First-principles data

Q: What does PBE give for the (0001) surface of Mg3Sn (P63/mmc) (10.4 Å film) (remark: doubtful)?
A: The density of states within about 0.2 eV of the Fermi level is 0.350 states/eV per atom.